| formula | case | functional | remark | quadrupole coupling C_Q of ¹⁷O [MHz] | field-gradient asymmetry η |
|---|---|---|---|---|---|
| a-InGaZnO$_4$ cooled at a rate of 3 × 10¹² K/s | O atom (bonded to 3 In and 1 Ga at 1.87 to 2.43 Å), no defects, quench #2 | r2SCAN meta-GGA | such values missed their lab check; a learned potential made the glass | -2.65 | 0.82 |